Computed values

Task: estimate the harmonic transition-state theory on r²SCAN+rVV10//rev-vdW-DF2 result for CH3C(CH2)CH2(a) → CH3C(CH)CH2(a) + H(a) on IrAl(110)-Al/Ir (remark: the same calculation in rev-vdW-DF2 missed its lab check on barriers).
Answer: log10 of the forward rate constant in s⁻¹ at 200 °C 7.3, log10 of the forward rate constant in s⁻¹ at 300 °C 8.4, log10 of the forward rate constant in s⁻¹ at 400 °C 9.2 and log10 of the site-normalized backward rate constant in s⁻¹ at unit coverages, 300 °C 7.0